Computed values

1. hydroxylated monoclinic HfO2(-111) surface (2.3 terminal OH/nm², 2.3 bridging OH/nm²), surface Hf atom (bonded to 7 O; 1.8 Å below the adsorbate-free surface's top heavy atom) beside reacted CF3COOH (split into C2F3O2 (on Hf) and H (on O)), surface concentration Γ = 0.76 nm⁻²: HSE06 ΔSCF on r²SCAN+rVV10 geometries (remark: its lab check passed, but had no case like this; its calibration, in a metal, may not carry over; other products may be lower; less sure for a transition metal in a compound) core-level Hf 4f7/2 binding energy (from the vacuum level of the adsorbate-free surface, calibrated to one measured line) 21.50 eV